First-principles data

Task: estimate the r2SCAN result for defect chalcopyrite ZnAl₂Se₄(110) (outermost layer a half-occupied layer of AlSe₂, subsurface ZnAlSe₂, from the bulk band edges).
Answer: electron affinity χ 4.07 eV

Task: estimate the HSE06 result for α-GaPO₄(10-11) (space group P3₁21) (outermost layer a half-occupied layer of Ga, subsurface GaO, from the bulk band edges).
Answer: ionisation energy 10.04 eV

Task: estimate the r2SCAN with HSE06 band edges result for a manganese atom occupying a tin lattice site (Mn_Sn) in TiSn₇O₁₆ (space group Immm) (Wyckoff position 2c at (0.5, 0.5, 0)).
Answer: ZPL energy for hole capture by the -1 charge state 3.05 eV, Franck–Condon shift for hole capture at charge -1 0.86 eV, avg. phonon energy (h⁺ capture at q = -1) 77 meV, lower bound to the Huang-Rhys S factor for hole capture at a centre in charge state -1 11.1, classical energy barrier for hole capture by multiphonon emission at charge -1 1.40 eV and photoluminescence peak energy for radiative recombination of a valence-band hole with the defect in charge state -1 2.19 eV

Task: estimate the r2SCAN result for SrZnSi (space group P63/mmc).
Answer: volume per atom 23.8 Å³ per atom